Simulation summary

When the gas-phase dissociation InH2Me⁺ → InH2⁺ + CH3 is calculated with ωB97M-V//ωB97X-D3(BJ) (remark: not checked against measurements), the dissociation energy at 0 K is 0.69 eV.
We ran rev-vdW-DF2 on the reaction Ir(EtCp)(chd)* → Ir(cyclo[C(CHCH3)CHCHCHCH])(chd)* + H* on Ir(111) (chd: 1,3-cyclohexadiene) and found that its C-H distance in the transition state (breaking bond) is 1.44 Å, its magnitude of the transition state's imaginary frequency (rigid slab) is 763 cm-1, its net Bader charge on the adsorbate in the transition state is 0.31 e and its zero-point correction to the forward barrier is -0.11 eV.
We ran PBEsol on r2SCAN geometries on Mo on Ni's site in amorphous Ni50Zr50 (mean over sites) (remark: the same calculation in r2SCAN missed its lab check; a learned potential made the glass; only 1 site gave a value; sites were chosen for an easy hop of the host's atom) and found that its activation energy of the vacancy hop relative to Ni's own (barrier difference less binding) is 0.14 eV.
We ran r2SCAN+rVV10 on polar Pca2₁ HfO₂ containing Nd on 18.8% of cation sites together with compensating O-site vacancies on 4.69% of O sites (zero stress, one Hf₂₆Nd₆O₆₁ special quasirandom structure (SQS)) (remark: the polar phase is strongly distorted) and found that its mean static permittivity (at fixed strain) is 22.9, its static permittivity along the long axis a (at fixed strain) is 21.5, its static permittivity along b (at fixed strain) is 23.4 and its static permittivity along the polar axis c (at fixed strain) is 23.6.
We ran rev-vdW-DF2//r2SCAN+rVV10 on Co(acac)3 adsorbed on α-cristobalite SiO2(101) with 4.9 single silanols per nm² (adsorbed as the whole molecule, 0.61 per square nanometre) (remark: the same calculation in r2SCAN+rVV10 missed its lab check) and found that its adsorption energy (negative if bound) is -1.22 eV.
We ran r2SCAN-D4//ωB97X-D3(BJ) on the process AlH₂(NiPr₂)(g) + e⁻ → AlH(NiPr₂)(g) + H⁺(g) + 2e⁻ (remark: not checked against measurements) and found that its thermochemical threshold energy at 0 K is 17.05 eV.
We ran transition-state theory with Eckart tunneling on PW6B95-D3(BJ)//ωB97X-D3(BJ) on the gas-phase silylation Mo((CH3)3CN)2(N(CH3)2)2 + Si2H6 → Mo((CH3)3CN)2(N(CH3)2)(SiH3) + SiH3N(CH3)2 (remark: not checked against measurements) and found that its log10 of the rate constant in cm³ molecule⁻¹ s⁻¹ (100 °C, high-pressure limit) is -25.7, its log10 of the rate constant in cm³ molecule⁻¹ s⁻¹ (200 °C, high-pressure limit) is -23.9, its log10 of the rate constant in cm³ molecule⁻¹ s⁻¹ (300 °C, high-pressure limit) is -22.7 and its log10 of the rate constant in cm³ molecule⁻¹ s⁻¹ (400 °C, high-pressure limit) is -21.8.
We ran HSE06 on r2SCAN+rVV10 geometries on wurtzite Al₀.₈₃Sc₀.₁₇N doped with 8.33% In on the cation sites (zero stress, one Al₃₆Sc₈In₄N₄₈ special quasirandom structure (SQS)) (remark: this method missed its lab check) and found that its computed band gap (counting any defect levels) is 4.50 eV.
We ran HSE06 on r2SCAN geometries on an O atom (bonded to 1 In and 3 Zn; 2.53 Å from the defect) at interstitial H (charge -1; as H on metal; nearest metals Zn at 1.6 Å, In at 1.9 Å, Zn at 2.4 Å, Zn at 2.7 Å and In at 2.8 Å) in indium zinc oxide (amorphous, 1 In per 1 Zn) (remark: such values missed their lab check; a learned potential made the glass; usually not the lowest form at this charge) and found that its quadrupole coupling C_Q of ¹⁷O is -1.97 MHz.
When CH₂C(C)NH₂_ads on cobalt (0001) is calculated with rev-vdW-DF2 (remark: this method missed its lab check), the formation energy (against CH4(g), NH3(g) and H2(g)) is 3.16 eV.
We ran r2SCAN molecular dynamics on a recoiling Si atom in Si [Fd-3m] (bonded to 4 Si, 144-atom cell at 0 K, kicked along [1 0.28 0.54], 26° from pointing at a bonded neighbour, on a line that passes 1.0 Å from the Si atom 2.1 Å ahead, one trajectory after a recoil of 20.6 eV) and found that its potential energy over the perfect crystal's (at 36.37 fs) is 10.56 eV, its potential energy over the perfect crystal's (at 56.44 fs) is 14.50 eV and its potential energy over the perfect crystal's (at 83.03 fs) is 17.11 eV.
We ran r2SCAN+rVV10 on the reaction O-H* + MoCl5 → O-MoCl4* + HCl at a full inhibitor layer of aniline (bound by aniline + OH* → C6H6N* + H2O; 4.5 per nm²), less one molecule per cell, on amorphous Al₂O₃ with 7.2 OH per 100 Å² of surface (lateral cell area: 1.11 nm²) (remark: a surface atom is drawn up, over an unknown barrier; an unconfirmed saddle; one patch of a glass that a learned potential made; the slab has a lower form) and found that its Bader charge of the reacting O atom at the transition state is -1.30 e, its Bader charge of the reacting H atom at the transition state is 0.44 e, its Bader charge of the reacting Mo atom at the transition state is 2.01 e and its Bader charge of the reacting Cl atom at the transition state is -0.42 e.
When the gas-phase dissociation ZnMe2(NHMe2) → ZnMe2 + HNMe2 is calculated with r2SCAN-D4//ωB97X-D3(BJ) (remark: not checked against measurements), the bond dissociation energy at 0 K is 0.41 eV.
We ran LDA on rutile-type TiO₂ with 2 substitutional La on the Ti sublattice and 1 vacancy on the O sublattice per 12-formula-unit cell (most favorable arrangement found, P1 symmetry, no external stress) (remark: not checked against measurements; the rutile cell is probably only metastable; the rutile cell is partly reconstructed; the rutile cell can't hold a distortion that may lower it) and found that its computed band gap is 2.40 eV.
When a slab model of the orthorhombic Pca21 Hf₀.₅Zr₀.₅O₂ (101) surface (free-standing, 8 cation layers) (polar axis c, Hf and Zr in alternate planes, at -1.5% biaxial strain, bare, faces named by its polarization as cut) is calculated with r2SCAN+rVV10 (remark: not checked against measurements; the film left that phase as it relaxed, and what it became depends on the search), the spacing between cation layers 1 and 2 (counted from the polarization's positive face) is 1.577 Å, the spacing between cation layers 2 and 3 (counted from the polarization's positive face) is 1.990 Å, the spacing between cation layers 3 and 4 (counted from the polarization's positive face) is 1.938 Å, the spacing between cation layers 4 and 5 (counted from the polarization's positive face) is 1.816 Å, the spacing between cation layers 5 and 6 (counted from the polarization's positive face) is 1.875 Å and the spacing between cation layers 6 and 7 (counted from the polarization's positive face) is 2.074 Å.
We ran r2SCAN on an O atom (bonded to 1 In, 1 Ga and 1 Zn; to 1 In, 2 Ga and 1 Zn without the defect; 2.71 Å from the defect) at an O vacancy holding one H (charge +1; as H on metal; the missing O was bonded to 1 In, 1 Ga and 1 Zn; nearest metals Zn at 1.7 Å, In at 2.1 Å, Ga at 2.5 Å, Ga at 3.0 Å and Zn at 3.6 Å) in In-Ga-Zn oxide (amorphous, 2:1:1 metal atomic ratio) (remark: not checked against measurements; a learned potential made the glass; includes a lasting rearrangement of the glass; without the cell's charged background, about 0.2 eV higher per unit of positive charge; with the core hole its sign may differ) and found that its initial-state O 1s binding-energy shift (relative to its element's mean in the defect-free film) is -0.09 eV and its initial-state O 1s binding-energy shift (relative to the same atom without the defect) is -0.28 eV.
When a vacant Ge site complexed with a H interstitial defect in hexagonal germanium dioxide (lowest-energy configuration for each charge state) is calculated with DD-r2SCAN (remark: the supercell may bias an open shell's anisotropy; not checked against measurements), the lowest principal value of the elastic dipole (positive if it expands the crystal) (charge 0) is -11.2 eV, the middle principal value of the elastic dipole (positive if it expands the crystal) (charge 0) is -2.4 eV and the highest principal value of the elastic dipole (positive if it expands the crystal) (charge 0) is 7.1 eV.
We ran r2SCAN on a Zn atom (bonded to 4 O; 3.86 Å from the defect) at an O vacancy holding two H (charge +2; as one H on metal and a hydroxyl; the missing O was bonded to 1 In and 3 Zn; nearest metals Zn at 2.0 Å, Zn at 2.3 Å, Zn at 2.4 Å, In at 2.4 Å and Zn at 3.2 Å) in indium zinc oxide (amorphous, 1 In per 3 Zn) (remark: not checked against measurements; a learned potential made the glass; without the cell's charged background, about 0.2 eV higher per unit of positive charge; with the core hole its sign may differ) and found that its initial-state Zn 1s binding-energy shift (relative to its element's mean in the defect-free film) is -0.01 eV and its initial-state Zn 1s binding-energy shift (relative to the same atom without the defect) is 0.22 eV.
When the gas-phase dissociation CoCp(OH2)⁺ → Co(OH2)⁺ + Cp is calculated with ωB97M-V//ωB97X-D3(BJ) (remark: not checked against measurements; an electronic state is unsure), the dissociation energy at 0 K is 3.56 eV.
When tetraisopropoxohafnium adsorbed on clean W(110) (lateral cell area: 1.48 nm²) is calculated with RPBE//r2SCAN+rVV10 (remark: not checked against measurements), the molecular adsorption energy (negative if bound) is -0.01 eV.
When O vacancy with added N near the amorphous Al₂O₃/amorphous InGa₃Zn₂O₈ interface (0.7 Å into the a-Al₂O₃ from interface 1) is calculated with HSE06 (remark: one site in one model), the net spin moment (charge state -1) is 0.00 μB, the length of the N atom's shortest bond, to Al (charge state -1) is 1.81 Å and the intrinsic atomic orbital (IAO) charge of the N atom (charge state -1) is -1.13 e.
When iodine transfer from adsorbed SiI₃N(C(CH₃)(NCH₃))(CH₃) to the Ni-terminated δ-Ni₂Si(100) surface (b < a < c cell) leaving adsorbed SiI₂N(C(CH₃)(NCH₃))(CH₃) is calculated with harmonic transition-state theory on rev-vdW-DF2 (remark: this method missed its lab check on barriers), the log10 of the backward rate constant in s⁻¹ (300 °C, per site at unit coverages) is -7.2 and the log10 of the reaction probability per collision from the gas (300 °C) is 0.0.
When ZrTi2Ga4 [I4/mmm] (r2SCAN structure) is calculated with HSE06, the product ρλ of resistivity and mean free path (constant mean free path, along a) is 19.6 ×10⁻¹⁶ Ω m², the product ρλ of resistivity and mean free path (constant mean free path, along c) is 8.72 ×10⁻¹⁶ Ω m² and the product ρλ of resistivity and mean free path (constant mean free path, from the conductivity's mean over directions) is 13.8 ×10⁻¹⁶ Ω m².
We ran HSE06 ΔSCF on r2SCAN+rVV10 geometries on a C atom (in C2H6In; bonded to 3 H and In; one of 2 alike) of reacted InMe3 (split into C2H6In (on N) and CH3 (on Si)) on amorphous Si3N4 with 4.3 NH2 and 4.3 NH per nm² (coverage 0.86 per nm²) (remark: not checked against measurements; one small patch, and a learned potential made the glass; the surface is metastable, as it has a lower form; other products may be lower) and found that its core-level C 1s binding-energy shift (relative to C bonded to 3 H and In in gaseous InMe3) is -1.32 eV.
When the gas-phase ion-pair formation e⁻ + Pt(MeCp)Me2 → PtMe2⁺ + MeCp⁻ + e⁻ is calculated with r2SCAN-D4//ωB97X-D3(BJ) (remark: not checked against measurements), the thermochemical threshold energy at 0 K is 9.07 eV.
When a free-standing HfO₂ slab (parent phase: monoclinic P21/c, orientation: (1̄01), cation layers: 8) (surface loading of 2 H₂O for every 35 Å² of each face) is calculated with r2SCAN+rVV10 (remark: not checked against measurements), the mean bond length in cation layer 1 (counted from the surface, mean of both faces) is 2.109 Å, the mean bond length in cation layer 2 (counted from the surface, mean of both faces) is 2.126 Å, the mean bond length in cation layer 3 (counted from the surface, mean of both faces) is 2.126 Å and the mean bond length in cation layer 4 (counted from the surface, mean of both faces) is 2.125 Å.
When the gas-phase reaction HfCpCl3 + Si(O)(OSiH3)2 → Hf(OSiCl(OSiH3)2)CpCl2 (second reactant: a molecular model of a silanone, which is an Si=O; surface modeled: silica) is calculated with ωB97M-V//ωB97X-D3(BJ) (remark: not checked against measurements), the reaction enthalpy at 298 K is -295.5 kJ/mol, the Gibbs energy of reaction at 100 °C and 1 bar is -221.0 kJ/mol, the Gibbs energy of reaction at 200 °C and 1 bar is -200.1 kJ/mol, the Gibbs energy of reaction at 300 °C and 1 bar is -179.3 kJ/mol and the Gibbs energy of reaction at 400 °C and 1 bar is -158.4 kJ/mol.
We ran B2GP-PLYP-D3(BJ)//ωB97X-D3(BJ) on the reaction FeH₂(CO)₂(g) + e⁻ → FeH(CO)₂⁺(g) + H(g) + 2e⁻ (remark: not checked against measurements; a ground state's spin is unsure; spin-contaminated; a structure keeps a stray imaginary mode) and found that its thermochemical threshold energy at 0 K is 9.90 eV.
We ran r2SCAN-D4//ωB97X-D3(BJ) on the gas-phase dissociative electron attachment e⁻ + Hf(OEt)3 → Hf(OEt)2⁻ + OEt (remark: not checked against measurements; a structure keeps a stray imaginary mode) and found that its thermochemical threshold energy at 0 K is 4.70 eV.
We ran optB88-vdW//r2SCAN+rVV10 on the reaction O-H* + AlMe2(OiPr) → O-AlMe2* + iPrOH (AlMe2(OiPr) = isopropoxodimethylaluminium) on TiN(111), with a full layer of O in the places of the next N, and H on one O in three (0.93 nm² cell) (remark: not checked against measurements) and found that its reaction energy (from the separated reactants to the adsorbed products) is -2.56 eV, its reaction energy (from the separated reactants to the separated products) is -0.46 eV, its reaction energy (from the separated reactants to the separated products, with the surface annealed) is -0.81 eV and its desorption energy of the gaseous product is 2.10 eV.
We ran r2SCAN on an O atom (bonded to 2 Ga and 1 Zn at 1.87 to 2.03 Å) in gallium zinc oxide (amorphous, 1 Ga per 2 Zn) (quenched sample no. 1, free of defects) (remark: such values missed their lab check; a learned potential made the glass) and found that its quadrupole coupling C_Q of ¹⁷O is -4.16 MHz and its field-gradient asymmetry η is 0.85.
When a Zn atom (bonded to 4 O; 3.70 Å from the defect) at an O vacancy (charge 0; the missing O was bonded to 2 In and 2 Zn; nearest metals In at 1.4 Å, Zn at 2.2 Å, Zn at 2.6 Å, Zn at 2.6 Å and In at 2.7 Å) in In-Ga-Zn oxide (amorphous, 5:1:6 metal atomic ratio) is calculated with LAK on r2SCAN geometries (remark: such values missed their lab check; a learned potential made the glass), the quadrupole coupling C_Q of ⁶⁷Zn is 15.4 MHz.